At the AM05 level, Zr2RuN (P63/mmc) shows a density of states within about 0.2 eV of the Fermi energy of 0.408 states/eV per atom.